Simulation summary

Sr6In2N in No. 225
functional: r2SCAN, with independent particles
Im(ñ) of the film at 193 nm: 1.07
film n at 193 nm: 0.84

ScSbSe3 in No. 160
functional: r2SCAN+rVV10 with the gap of HSE06, with independent particles
Im(ñ) of the film at 193 nm: 2.01
film n at 193 nm: 1.12

Sc4AgZn3 in No. 166
functional: r2SCAN, with independent particles
Im(ñ) of the film at 193 nm: 2.55
film n at 193 nm: 1.32
thickness for OD 3 at 193 nm: 43 nm

pseudobrookite CoTi2O5
functional: r2SCAN+U with the gap of HSE06, with independent particles
Im(ñ) of the film at 193 nm: 1.14
film n at 193 nm: 2.32

Bi2Sn2S5 in P-3m1
functional: r2SCAN+rVV10 with the gap of HSE06, with independent particles
Im(ñ) of the film at 193 nm: 1.79
film n at 193 nm: 0.88

Li2Pr2Ge3 in No. 63
functional: r2SCAN, with independent particles
Im(ñ) of the film at 193 nm: 2.10
film n at 193 nm: 1.08
thickness for OD 3 at 193 nm: 53 nm

A-site-ordered perovskite LaCu3Fe4O12
functional: r2SCAN, with independent particles
Im(ñ) of the film at 193 nm: 0.72
film n at 193 nm: 1.63

CuTaO3 in No. 12
functional: r2SCAN with the gap of HSE06, with independent particles
Im(ñ) of the film at 193 nm: 0.71
film n at 193 nm: 2.60

RuSbO4 in No. 109
functional: r2SCAN with the gap of HSE06, with independent particles
Im(ñ) of the film at 193 nm: 0.78
film n at 193 nm: 2.33
thickness for OD 3 at 193 nm: 133 nm

Sc3Bi2Te in No. 12
functional: r2SCAN+rVV10, with independent particles
Im(ñ) of the film at 193 nm: 1.97
film n at 193 nm: 1.56

Hf2Zr2O in P4/mmm
functional: r2SCAN, with independent particles
Im(ñ) of the film at 193 nm: 1.88
film n at 193 nm: 1.13
thickness for OD 3 at 193 nm: 60 nm

fluorite CdF2 in Fm-3m
functional: r2SCAN with the gap of HSE06, with independent particles
Im(ñ) of the film at 193 nm: 0.13
film n at 193 nm: 1.87

ZnSnBi2 in No. 122
functional: r2SCAN+rVV10, with independent particles
Im(ñ) of the film at 193 nm: 1.98
film n at 193 nm: 0.82
thickness for OD 3 at 193 nm: 58 nm

La2MgO4 in No. 64
functional: r2SCAN with the gap of HSE06, with independent particles
Im(ñ) of the film at 193 nm: 0.39
film n at 193 nm: 2.91

Hf5O2N5 in C2/m
functional: r2SCAN, with independent particles
Im(ñ) of the film at 193 nm: 1.33
film n at 193 nm: 2.61
thickness for OD 3 at 193 nm: 77 nm

NaSrGaF6 in No. 19
functional: r2SCAN with the gap of HSE06, with independent particles
Im(ñ) of the film at 193 nm: 0.00
film n at 193 nm: 1.47